Simulation summary

crystal	space group	theory	result
MgSO4·H2O	C2/c	HSE06	net magnetic moment μ 0.00 Bohr magnetons per atom
Gd(OH)2Cl·H2O	C2/m	r2SCAN+rVV10	formation energy -1.86 eV atom⁻¹